DFT results

Hf3Ge in P42/n, (120) facet; r2SCAN+rVV10; surface energy: 2.16 J m⁻²
rutile TiO2, interstitial Li (Li_i); r2SCAN, against HSE06's band edges; donor level below the CBM: 0.10 eV; depth ΔE of the deepest defect level from the closer of Ec and Ev: 0.10 eV
ordered Hg0.5Zn0.5S in R3m, (11-20) facet; RPBE (remark: relaxed again to a volume 11% larger than its try's); Ead of H using RPBE: 0.64 eV
RhCs4O5 in I4; DFT (r2SCAN); formation energy from the elements: -1.21 eV per atom